DFT results

DFT (PBEsol) gives a single V adatom at a close-packed step on V(110) (remark: functionals disagree on its spin) a distance to the closest V atom at the foot of the step of 2.30 Å, a Bader atomic charge at the step foot of -0.09 e and an absolute Hirshfeld spin magnetic moment at the base of the step of 0.03 Bohr magnetons.